Computed values

TiSi2 (titanium disilicide) in Cmcm, I_{i}, energetically most favorable site, I dislodges Si and takes its place, 6 Ti and 9 Si around I, host Si moved off regular sites by r2SCAN meta-GGA → I LVM energy (lowest of 3 modes, fixed host) 18 meV, energy quantum of the second-highest of the three localised iodine vibrations with the host held fixed 19 meV, highest vibrational mode energy ħω of I (host atoms fixed) 21 meV